Computed values

We ran SevenNet-l3i5 (machine-learned potential) on Cu3GeSr2 (space group R-3m) and found that its formation energy is -0.13 eV per atom.
When Ge2PdYZn (space group I-4m2) is calculated with hybrid DFT (HSE06), the formation energy is -0.77 eV per atom.
We ran GAM on ordered In0.25Ga0.75P0.25Sb0.75 (space group P3m1) and found that its formation energy is -0.07 eV per atom.
We ran DFT-LDA on GeIrTa (space group P-62m) and found that its formation energy is -0.39 eV per atom.
We ran DFT (PBEsol) on Hf3N4 (space group R-3m) and found that its formation energy is -1.67 eV per atom.
We ran r2SCAN+D3(BJ) on Sb2As2TeSe5 (space group Cm) and found that its formation energy is -0.14 eV per atom.
We ran LAK on AuPtSr4 (space group P4/mmm) (remark: doubtful: it includes the strain energy of another functional's geometry) and found that its formation energy is -0.67 eV per atom.
When ordered Mg0.5Hg0.25Zn0.25Te0.25Se0.75 (space group Pmm2) is calculated with DFT (PBEsol), the formation energy is -0.72 eV per atom.
When CCl2LuSc (space group P2/m) is calculated with SevenNet-l3i5+D3(BJ) (machine-learned potential), the formation energy is -1.69 eV per atom.
We ran DFT-LDA on AuIrPdTi (space group I-4m2) (remark: doubtful: it includes the strain energy of another functional's geometry) and found that its formation energy is -0.46 eV per atom.
When CaCuLaPd (space group F-43m) is calculated with DFT (r2SCAN), the formation energy is -0.42 eV per atom.
When BaPdSi2Sn (space group I4mm) is calculated with LAK, the formation energy is -0.32 eV per atom.